{"compound": "H interstitial in an amorphous Ga-Zn mixed oxide (Ga:Zn = 1:2 by moles of metal)", "system": "mean over samples", "method": "DD-PBE0 + transition-state theory with r²SCAN prefactors", "remark": "a learned potential made the glass; the activation energy is too high, to judge by measurements", "common logarithm of the defect's effective diffusion coefficient in cm² s⁻¹, 100 °C, EF = EC, trapping at charge -1 included": -24.4, "common logarithm of the defect's effective diffusion coefficient in cm² s⁻¹, 200 °C, EF = EC, trapping at charge -1 included": -19.5, "common logarithm of the defect's effective diffusion coefficient in cm² s⁻¹, 300 °C, EF = EC, trapping at charge -1 included": -16.3, "common logarithm of the defect's effective diffusion coefficient in cm² s⁻¹, 400 °C, EF = EC, trapping at charge -1 included": -14.0}